With DFT-PBEsol, we obtain for V₂TiC₂ (space group Immm, #71) a lowest optical phonon frequency at Γ (imaginary shown as negative) of 223.5 1/cm, an e-ph coupling constant of 0.218 and an electron mean free path λ (300 K) of 10.12 nm.
Calculations on CoAgTe4 (space group P2/m) (at 0.5 GPa) with DFT (LDA) yield a lowest optical phonon frequency at Γ (imaginary shown as negative) of 69.84 1/cm.
Calculations on AlGaB₂P₄ (space group Pm, #6) (-2.4% biaxial strain in the (100) plane, other dimensions held) with DFT-PBEsol yield a lowest optical phonon frequency at Γ (imaginary shown as negative) of 54.35 1/cm.
With PET-OMat-S+D3(BJ) (machine-learned potential), we obtain for HfLi₂Cl₆ (space group R-3, #148) (-2% uniaxial strain along [11-20]) a lowest optical phonon frequency at Γ (imaginary shown as negative) of 87.85 1/cm.
With PET-OMat-S (machine-learned potential), we obtain for Nb₃Mo₂N₅ (space group P-6m2, #187) a lowest optical phonon frequency at Γ (imaginary shown as negative) of 87.94 1/cm.
With DFT-r2SCAN, we obtain for Nb₅Mn₂ (space group R-3m, #166) a lowest optical phonon frequency at Γ (imaginary shown as negative) of 143.4 1/cm.
Calculations on PbNi₃ (space group Pm-3m, #221) with DFT-HSE06 yield a lowest optical phonon frequency at Γ (imaginary shown as negative) of 114.2 1/cm.
With DFT-r2SCAN, we obtain for Zn₂SnCdTe₄ (space group C2/m, #12) a lowest optical phonon frequency at Γ (imaginary shown as negative) of 34.15 1/cm.
With DFT-HSE06, we obtain for NaMgAsO4 (space group I-4) (at 20 GPa) a lowest optical phonon frequency at Γ (imaginary shown as negative) of 201.6 1/cm.
With rigid-ion Morse (force field), we obtain for Gd₂Si₂O₇ (space group C2/m, #12) a lowest optical phonon frequency at Γ (imaginary shown as negative) of 92.55 1/cm.
Calculations on LaHfRh2 (space group P4/mmm) with DFT-PBEsol yield a lowest optical phonon frequency at Γ (imaginary shown as negative) of 59.98 1/cm, a phonon-limited basal-plane resistivity at room temperature of 57.60 μΩ cm, a phonon resistivity ρph parallel to c at room temperature of 56.68 μΩ cm, an e-ph coupling constant of 1.078 and an electron mean free path λ (300 K) of 2.261 nm.
With DFT-r2SCAN, we obtain for Ga4SiO8 (space group C2/m) (+4.5% biaxial strain in the (001) plane, other dimensions held) a lowest optical phonon frequency at Γ (imaginary shown as negative) of -82.33 1/cm, a mean high-frequency relative permittivity of 3.632 and a n_avg (long-wavelength limit, mean over directions) of 1.906.